Relaxed structures from a DFT study of Hf on Ge's site at the 90° Shockley partial in Ge (Fd-3m)

They can include metastable forms and reference structures, such as a clean host or a free molecule. Learned potentials proposed many of the starting structures, and made any amorphous part.

The defect in the dipole's cell (Ge575Hf), relaxed in r2SCAN:
576
Lattice="19.6782 -19.7375 0.0104 21.9969 19.7375 -0.0297 0 0 16.0607" pbc="T T T"
Ge 20.502 -16.856 0.025
Ge 22.784 -16.023 0.019
Ge 15.741 -13.554 0.018
Ge 22.692 -13.566 0.012
Ge 18.059 -12.732 0.017
Ge 24.971 -12.706 0.007
Ge 11.015 -10.283 0.016
Ge 18.027 -10.263 0.011
Ge 24.938 -10.267 0
Ge 20.349 -9.447 0.007
Ge 20.381 -6.984 0.006
Ge 29.55 -6.267 -0.003
Ge 15.737 -6.152 0.002
Ge 22.706 -6.162 -0.001
Ge 8.612 -6.144 0.012
Ge 29.545 -3.843 -0.01
Ge 36.283 -3.765 0.009
Ge 8.526 -3.668 0.002
Ge 15.838 -3.684 0.001
Ge 22.817 -3.7 -0.001
Ge 31.857 -3.122 -0.002
Ge 3.822 -2.88 0.027
Ge 18.212 -2.875 -0.001
Ge 18.532 -0.423 0.007
Ge 38.219 -0.429 0.024
Ge 1.12 0.415 0.049
Ge 20.87 0.418 -0.011
Ge 35.867 0.387 0.044
Ge 7.674 2.914 -0.003
Ge 21.165 2.87 -0.001
Ge 35.519 2.857 0.021
Ge 14.362 3.017 0.015
Ge 30.668 3.589 0.038
Ge 23.516 3.697 0.001
Ge 37.83 3.714 0.001
Ge 16.665 3.765 0.001
Ge 30.671 6.091 0.006
Ge 16.724 6.201 0.002
Ge 23.619 6.159 -0.002
Ge 19.029 7.008 -0.003
Ge 25.964 6.963 0.004
Ge 33.015 6.954 -0.005
Ge 25.988 9.435 0
Ge 19.046 9.457 0.001
Ge 14.453 10.257 0.014
Ge 21.35 10.282 -0.006
Ge 28.32 10.254 0.012
Ge 14.418 12.692 0.041
Ge 21.31 12.74 -0.005
Ge 28.29 12.735 -0.001
Ge 16.698 13.53 -0.002
Ge 23.615 13.562 -0.006
Ge 23.515 16.023 -0.004
Ge 18.863 16.847 0
Ge 3.487 -0.416 0.092
Ge 7.948 0.446 0.077
Ge 31.898 -0.727 0.2
Ge 13.927 0.641 0.274
Ge 11.607 0.647 1.306
Ge 11.046 2.999 1.841
Ge 12.2 -6.08 1.945
Ge 12.235 -3.575 1.877
Ge 34.565 -0.534 1.943
Ge 24.37 0.397 1.929
Ge 8.717 7.061 1.936
Ge 17.044 -16.844 2.034
Ge 19.341 -16.011 2.032
Ge 19.238 -13.553 2.024
Ge 26.125 -13.532 1.999
Ge 14.545 -12.743 2.026
Ge 21.541 -12.73 2.018
Ge 14.525 -10.261 2.014
Ge 21.507 -10.271 2.012
Ge 28.375 -10.256 1.978
Ge 30.689 -9.504 1.998
Ge 9.844 -9.434 2.029
Ge 16.859 -9.44 2.022
Ge 23.811 -9.439 2.01
Ge 30.672 -7.088 2.004
Ge 16.887 -6.966 2.022
Ge 23.842 -6.985 2.006
Ge 9.845 -6.924 2.015
Ge 19.23 -6.16 2.015
Ge 26.155 -6.168 1.995
Ge 5.029 -3.69 2.039
Ge 19.337 -3.695 2.017
Ge 26.255 -3.712 1.991
Ge 21.687 -2.872 2.002
Ge 28.576 -2.914 2.013
Ge 35.156 -2.928 2.016
Ge 7.351 -2.828 2.047
Ge 14.681 -2.815 1.986
Ge 29.218 -0.51 1.995
Ge 21.99 -0.419 1.985
Ge 17.497 0.424 2.034
Ge 39.347 0.427 2.007
Ge 31.895 2.783 2.038
Ge 4.264 2.884 2.02
Ge 17.726 2.881 2.011
Ge 24.685 2.851 1.99
Ge 27.09 3.619 1.989
Ge 20.049 3.706 2.007
Ge 34.253 3.66 2.015
Ge 6.509 3.764 1.983
Ge 13.276 3.896 1.995
Ge 27.146 6.107 1.995
Ge 34.214 6.141 2.005
Ge 20.151 6.164 2.003
Ge 13.302 6.3 2.006
Ge 29.508 6.906 2.035
Ge 15.61 7.037 2.008
Ge 22.472 6.992 2.002
Ge 29.517 9.417 2.015
Ge 15.608 9.466 2.017
Ge 22.501 9.455 2.003
Ge 17.899 10.286 2.006
Ge 24.824 10.275 2.003
Ge 17.855 12.731 2.007
Ge 24.793 12.744 2.003
Ge 20.143 13.56 2.002
Ge 27.114 13.578 2.006
Ge 20.036 16.012 1.997
Ge 22.318 16.848 1.999
Ge 21.999 19.31 2.013
Ge 32.943 -6.247 2.072
Ge 32.907 -3.807 2.101
Ge 15.182 -0.384 2.083
Ge 4.663 0.432 2.098
Ge 7.08 -0.357 2.202
Hf 31.911 0.18 2.582
Ge 11.743 -0.357 3.61
Ge 11.13 -2.765 3.912
Ge 27.787 0.321 3.866
Ge 35.825 0.391 3.918
Ge 9.89 3.85 3.862
Ge 9.876 6.273 3.919
Ge 20.512 -16.849 4.04
Ge 22.792 -16.01 4.037
Ge 15.745 -13.561 4.031
Ge 22.693 -13.559 4.026
Ge 18.062 -12.737 4.031
Ge 24.981 -12.729 4.017
Ge 11.011 -10.292 4.036
Ge 18.031 -10.271 4.024
Ge 24.943 -10.284 4.013
Ge 20.352 -9.454 4.02
Ge 27.237 -9.464 3.994
Ge 13.341 -9.419 4.014
Ge 20.384 -6.992 4.016
Ge 27.241 -7.034 4.004
Ge 13.354 -6.916 3.989
Ge 29.552 -6.295 4.011
Ge 22.704 -6.163 4.011
Ge 8.682 -6.055 4.034
Ge 15.718 -6.125 4.027
Ge 29.584 -3.887 4.006
Ge 22.814 -3.706 4.003
Ge 36.301 -3.743 4.026
Ge 15.792 -3.645 4.033
Ge 8.668 -3.533 4.027
Ge 3.792 -2.888 4.036
Ge 18.188 -2.861 4.025
Ge 25.138 -2.881 3.993
Ge 3.465 -0.424 4.045
Ge 25.426 -0.428 3.953
Ge 38.214 -0.427 3.988
Ge 1.135 0.424 4.025
Ge 20.882 0.416 4.022
Ge 28.218 2.767 4.023
Ge 14.299 2.906 3.978
Ge 21.177 2.871 4.008
Ge 35.517 2.864 4.004
Ge 7.623 3.014 4.017
Ge 16.611 3.711 4.013
Ge 23.53 3.693 3.992
Ge 37.833 3.709 4.01
Ge 16.702 6.165 4.012
Ge 23.631 6.162 4.001
Ge 33.011 6.94 4.02
Ge 19.012 6.985 4.008
Ge 25.979 6.969 3.995
Ge 12.164 7.067 4.011
Ge 19.036 9.438 4.006
Ge 12.154 9.485 4.015
Ge 26.007 9.452 4.002
Ge 14.46 10.261 4.025
Ge 21.34 10.27 4.009
Ge 28.345 10.289 4.01
Ge 14.432 12.69 4.046
Ge 21.3 12.729 4.008
Ge 28.338 12.788 4.006
Ge 16.704 13.546 4.014
Ge 23.604 13.552 4.007
Ge 23.495 16.01 4.004
Ge 18.884 16.852 4.003
Ge 31.783 -2.882 4.138
Ge 18.509 -0.409 4.08
Ge 14.039 0.445 4.062
Ge 30.675 3.509 4.097
Ge 30.674 6.041 4.063
Ge 8.047 0.625 4.305
Ge 31.047 -0.557 4.951
Ge 10.358 0.637 5.345
Ge 28.776 -0.686 5.853
Ge 10.925 2.977 5.871
Ge 19.33 -16.023 6.05
Ge 19.23 -13.564 6.043
Ge 26.125 -13.513 6.039
Ge 14.56 -12.733 6.037
Ge 21.533 -12.743 6.037
Ge 14.532 -10.255 6.019
Ge 21.493 -10.287 6.031
Ge 28.388 -10.261 5.996
Ge 23.795 -9.466 6.021
Ge 30.688 -9.464 6.03
Ge 9.839 -9.438 6.041
Ge 16.865 -9.441 6.029
Ge 16.894 -6.972 6.023
Ge 23.808 -7.021 6.021
Ge 30.683 -7.043 6.036
Ge 9.843 -6.934 6.039
Ge 19.237 -6.164 6.022
Ge 26.111 -6.224 6.012
Ge 12.192 -6.087 6.013
Ge 26.16 -3.794 6.012
Ge 5.011 -3.712 6.032
Ge 19.348 -3.702 6.018
Ge 12.221 -3.584 5.988
Ge 28.463 -3.077 6.002
Ge 21.696 -2.873 6.011
Ge 35.172 -2.905 6.034
Ge 7.313 -2.824 6.023
Ge 22.004 -0.421 6.014
Ge 34.902 -0.436 6.004
Ge 24.345 0.416 5.975
Ge 39.365 0.422 5.992
Ge 4.271 2.898 6.034
Ge 17.714 2.873 6.021
Ge 24.655 2.869 6.008
Ge 13.237 3.738 5.995
Ge 20.046 3.697 6.012
Ge 27.035 3.666 5.994
Ge 34.326 3.675 6.044
Ge 6.522 3.79 6.045
Ge 27.125 6.14 6.01
Ge 13.272 6.183 6.001
Ge 20.149 6.16 6.014
Ge 34.238 6.151 6.023
Ge 29.481 6.943 6.031
Ge 8.735 7.044 5.954
Ge 15.576 6.992 6.018
Ge 22.475 6.981 6.009
Ge 15.592 9.434 6.026
Ge 22.501 9.444 6.012
Ge 29.505 9.439 6.021
Ge 17.893 10.255 6.012
Ge 24.824 10.26 6.011
Ge 17.859 12.701 6.007
Ge 24.787 12.729 6.011
Ge 20.142 13.556 6.014
Ge 27.105 13.558 6.012
Ge 20.045 16.013 6.013
Ge 22.329 16.85 6.014
Ge 22.044 19.319 6.009
Ge 17.029 -16.853 6.053
Ge 32.971 -6.237 6.06
Ge 32.947 -3.806 6.079
Ge 14.635 -2.813 6.066
Ge 6.799 -0.386 6.134
Ge 4.494 0.43 6.077
Ge 17.329 0.429 6.09
Ge 32.008 2.794 6.147
Ge 14.902 -0.346 6.2
Ge 32.625 0.38 6.523
Ge 10.225 -0.391 7.626
Ge 10.849 -2.802 7.919
Ge 27.846 0.353 7.893
Ge 9.891 3.837 7.911
Ge 22.699 -13.561 8.044
Ge 24.977 -12.697 8.038
Ge 18.023 -10.267 8.043
Ge 24.949 -10.255 8.032
Ge 13.346 -9.45 8.028
Ge 20.345 -9.45 8.038
Ge 27.251 -9.44 8.004
Ge 13.378 -6.962 8.003
Ge 20.372 -6.988 8.037
Ge 27.268 -7.001 8.018
Ge 15.734 -6.156 8.032
Ge 22.695 -6.167 8.029
Ge 29.578 -6.204 8.04
Ge 8.609 -6.142 8.043
Ge 29.613 -3.76 8.046
Ge 36.322 -3.795 8.012
Ge 8.524 -3.667 8.033
Ge 15.837 -3.687 8.031
Ge 22.797 -3.705 8.029
Ge 18.211 -2.877 8.027
Ge 25.125 -2.885 8.016
Ge 18.534 -0.425 8.032
Ge 25.46 -0.434 7.965
Ge 38.332 -0.434 8.02
Ge 20.873 0.417 8.007
Ge 36.026 0.381 7.992
Ge 28.2 2.812 7.985
Ge 7.674 2.914 8.028
Ge 21.164 2.87 8.024
Ge 14.365 3.016 8.043
Ge 23.513 3.697 8.018
Ge 37.832 3.712 8.042
Ge 16.669 3.762 8.027
Ge 30.649 6.09 8.038
Ge 16.727 6.199 8.024
Ge 23.618 6.159 8.023
Ge 9.868 6.258 7.962
Ge 33 6.937 8.026
Ge 12.168 7.03 8.002
Ge 19.032 7.008 8.023
Ge 25.962 6.964 8.022
Ge 12.162 9.45 8.006
Ge 25.985 9.436 8.025
Ge 19.047 9.457 8.024
Ge 14.458 10.256 8.033
Ge 21.353 10.279 8.021
Ge 28.318 10.253 8.032
Ge 21.312 12.737 8.022
Ge 28.288 12.734 8.025
Ge 16.717 13.509 8.013
Ge 23.617 13.56 8.022
Ge 23.515 16.021 8.023
Ge 18.892 16.836 8.022
Ge 20.51 -16.854 8.058
Ge 22.79 -16.018 8.052
Ge 15.739 -13.56 8.051
Ge 18.057 -12.734 8.05
Ge 11.009 -10.294 8.051
Ge 31.922 -2.981 8.141
Ge 3.822 -2.881 8.056
Ge 3.494 -0.416 8.125
Ge 1.132 0.416 8.086
Ge 7.944 0.446 8.109
Ge 35.531 2.824 8.053
Ge 30.617 3.589 8.058
Ge 14.43 12.691 8.054
Ge 13.932 0.639 8.303
Ge 32.509 -0.661 8.759
Ge 11.61 0.646 9.334
Ge 34.792 -0.638 9.831
Ge 12.235 -3.574 9.907
Ge 11.048 2.997 9.87
Ge 26.125 -13.534 10.03
Ge 21.539 -12.734 10.048
Ge 14.502 -10.295 10.044
Ge 21.503 -10.277 10.042
Ge 28.376 -10.26 10.007
Ge 30.691 -9.512 10.023
Ge 23.805 -9.444 10.04
Ge 30.682 -7.097 10.025
Ge 23.83 -6.993 10.035
Ge 9.844 -6.923 10.045
Ge 19.218 -6.17 10.046
Ge 26.139 -6.178 10.024
Ge 12.199 -6.079 9.975
Ge 19.324 -3.702 10.048
Ge 26.224 -3.725 10.024
Ge 35.222 -3.032 10.044
Ge 21.67 -2.876 10.035
Ge 14.683 -2.814 10.017
Ge 28.756 -0.462 9.979
Ge 21.954 -0.42 10.025
Ge 24.315 0.408 9.98
Ge 39.361 0.42 10.048
Ge 17.73 2.882 10.041
Ge 24.657 2.859 10.023
Ge 34.171 3.528 10.041
Ge 27.052 3.645 10.02
Ge 20.054 3.705 10.038
Ge 6.509 3.762 10.014
Ge 13.278 3.893 10.023
Ge 27.13 6.126 10.027
Ge 34.16 6.053 10.03
Ge 20.152 6.165 10.034
Ge 13.304 6.296 10.033
Ge 15.614 7.028 10.031
Ge 22.474 6.99 10.033
Ge 8.717 7.057 9.965
Ge 29.507 9.43 10.042
Ge 15.616 9.453 10.033
Ge 22.5 9.453 10.035
Ge 17.906 10.279 10.034
Ge 24.824 10.271 10.034
Ge 17.864 12.723 10.034
Ge 24.791 12.741 10.035
Ge 20.15 13.554 10.032
Ge 27.112 13.575 10.035
Ge 20.047 16.005 10.029
Ge 22.325 16.845 10.031
Ge 17.05 -16.852 10.066
Ge 19.343 -16.015 10.065
Ge 19.237 -13.557 10.054
Ge 14.505 -12.793 10.055
Ge 16.841 -9.462 10.052
Ge 9.839 -9.433 10.058
Ge 16.874 -6.982 10.053
Ge 32.97 -6.306 10.105
Ge 32.96 -3.888 10.132
Ge 5.025 -3.692 10.07
Ge 28.535 -2.927 10.052
Ge 7.348 -2.829 10.078
Ge 15.189 -0.384 10.114
Ge 4.656 0.43 10.137
Ge 17.507 0.424 10.067
Ge 31.701 2.768 10.129
Ge 4.264 2.882 10.053
Ge 29.49 6.927 10.06
Ge 22.009 19.307 10.052
Ge 7.074 -0.359 10.236
Ge 31.037 0.367 10.358
Ge 11.745 -0.357 11.639
Ge 11.13 -2.763 11.941
Ge 35.763 0.348 11.925
Ge 9.89 3.845 11.891
Ge 9.875 6.267 11.948
Ge 24.977 -12.736 12.047
Ge 24.936 -10.294 12.042
Ge 20.343 -9.462 12.049
Ge 27.228 -9.479 12.021
Ge 13.336 -9.424 12.042
Ge 27.225 -7.053 12.029
Ge 20.375 -6.999 12.046
Ge 13.352 -6.919 12.018
Ge 29.535 -6.331 12.024
Ge 22.693 -6.17 12.041
Ge 29.556 -3.929 12.028
Ge 22.795 -3.712 12.036
Ge 25.115 -2.889 12.026
Ge 25.348 -0.431 12.015
Ge 38.171 -0.439 12.003
Ge 27.662 0.371 11.983
Ge 35.49 2.824 12.024
Ge 14.301 2.907 12.009
Ge 21.176 2.872 12.047
Ge 7.623 3.01 12.047
Ge 16.614 3.712 12.044
Ge 23.528 3.695 12.04
Ge 37.811 3.687 12.029
Ge 16.703 6.166 12.044
Ge 23.629 6.163 12.039
Ge 32.999 6.93 12.045
Ge 19.013 6.986 12.042
Ge 25.976 6.971 12.039
Ge 12.163 7.057 12.038
Ge 19.034 9.44 12.043
Ge 12.156 9.472 12.039
Ge 26.005 9.453 12.039
Ge 21.339 10.27 12.044
Ge 28.341 10.294 12.044
Ge 21.298 12.729 12.046
Ge 28.336 12.791 12.038
Ge 23.602 13.55 12.042
Ge 23.492 16.009 12.042
Ge 18.896 16.846 12.038
Ge 20.511 -16.854 12.073
Ge 22.79 -16.015 12.069
Ge 15.728 -13.582 12.057
Ge 22.69 -13.565 12.056
Ge 18.049 -12.75 12.058
Ge 11.008 -10.298 12.06
Ge 18.022 -10.283 12.053
Ge 8.681 -6.053 12.063
Ge 15.715 -6.128 12.058
Ge 36.331 -3.78 12.076
Ge 15.791 -3.646 12.065
Ge 8.667 -3.532 12.057
Ge 31.788 -3.038 12.128
Ge 3.79 -2.892 12.071
Ge 18.186 -2.861 12.059
Ge 3.454 -0.428 12.087
Ge 18.509 -0.408 12.121
Ge 1.117 0.418 12.075
Ge 14.042 0.446 12.092
Ge 20.884 0.417 12.076
Ge 28.163 2.805 12.063
Ge 30.644 6.089 12.1
Ge 14.472 10.218 12.051
Ge 14.458 12.632 12.069
Ge 16.717 13.516 12.055
Ge 30.597 3.588 12.158
Ge 8.048 0.622 12.336
Ge 31.19 -0.688 12.578
Ge 10.361 0.636 13.375
Ge 28.941 -0.663 13.776
Ge 10.925 2.977 13.902
Ge 14.53 -10.258 14.047
Ge 28.381 -10.274 14.023
Ge 23.794 -9.465 14.049
Ge 23.812 -7.017 14.048
Ge 26.115 -6.214 14.035
Ge 12.193 -6.086 14.041
Ge 26.173 -3.777 14.034
Ge 12.221 -3.584 14.017
Ge 28.476 -3.044 14.006
Ge 34.869 -0.47 14.049
Ge 39.285 0.406 14.04
Ge 13.237 3.738 14.026
Ge 20.045 3.699 14.05
Ge 34.232 6.149 14.048
Ge 13.27 6.183 14.033
Ge 20.147 6.161 14.049
Ge 8.732 7.033 13.982
Ge 22.473 6.982 14.047
Ge 22.5 9.445 14.048
Ge 24.823 10.261 14.048
Ge 24.787 12.729 14.046
Ge 27.105 13.558 14.046
Ge 17.014 -16.861 14.076
Ge 19.319 -16.031 14.075
Ge 19.224 -13.57 14.069
Ge 26.122 -13.519 14.069
Ge 14.556 -12.737 14.063
Ge 21.528 -12.747 14.065
Ge 21.491 -10.289 14.059
Ge 30.683 -9.487 14.053
Ge 9.84 -9.437 14.069
Ge 16.864 -9.443 14.058
Ge 30.673 -7.071 14.051
Ge 16.894 -6.974 14.053
Ge 9.844 -6.933 14.066
Ge 32.979 -6.321 14.07
Ge 19.237 -6.165 14.054
Ge 32.954 -3.913 14.06
Ge 5.011 -3.713 14.065
Ge 19.348 -3.703 14.052
Ge 21.696 -2.873 14.05
Ge 35.153 -2.936 14.058
Ge 7.313 -2.825 14.055
Ge 14.635 -2.812 14.098
Ge 22.015 -0.422 14.073
Ge 4.495 0.428 14.109
Ge 17.326 0.431 14.126
Ge 24.364 0.413 14.068
Ge 31.984 2.815 14.128
Ge 4.269 2.895 14.065
Ge 17.712 2.876 14.057
Ge 24.659 2.868 14.058
Ge 27.039 3.663 14.071
Ge 34.313 3.672 14.058
Ge 6.52 3.785 14.075
Ge 27.126 6.14 14.059
Ge 15.577 6.987 14.055
Ge 29.475 6.963 14.081
Ge 15.593 9.427 14.069
Ge 29.502 9.452 14.06
Ge 17.891 10.255 14.054
Ge 17.855 12.701 14.06
Ge 20.137 13.56 14.053
Ge 20.039 16.019 14.057
Ge 22.323 16.851 14.054
Ge 21.993 19.315 14.054
Ge 6.799 -0.387 14.166
Ge 14.899 -0.345 14.233
Ge 32.558 0.386 14.213
Ge 10.227 -0.391 15.655
Ge 10.85 -2.803 15.949
Ge 9.892 3.837 15.942
Ge 27.238 -9.461 16.032
Ge 13.381 -6.956 16.032
Ge 27.243 -7.028 16.043
Ge 25.15 -2.875 16.047
Ge 25.601 -0.438 16.008
Ge 28.085 0.279 15.976
Ge 28.263 2.769 16.03
Ge 9.866 6.258 15.994
Ge 12.166 7.031 16.035
Ge 12.156 9.452 16.04
Ge 13.352 -9.442 16.057
